First-principles data

Crystal & Symmetry & Theory & Remark & Magnetization M [μB per atom] \\
\hline
Ca₂La₃N₄ & C2/m & LDA & - & 0.0 \\
γ-PbGe₄O₉ & - & r²SCAN & - & 0.0 \\
Sc5Pt3 & P63/mcm & r²SCAN & - & 0.0 \\
La2Zr2O7 & Fd-3m & r2SCANh & - & 0.0 \\
Pd₃PtIn₄ & Im-3m & r²SCAN & - & 0.0 \\
CaGe(PO₄)₂ & C2/c & PBE0 & - & 0.0 \\
TbBiSe₃ & R3m & r²SCAN & 4f moments left out & 0.0 \\
Nd2Ga2Se & R-3m & HSE & 4f moments left out & 0.0 \\